Calculations on a (11-20) slab of InBPAs in P3m1, #156 (7.4 Å thick layer) with DFT (PBEsol) yield a surface energy γ of 0.3 J/m^2.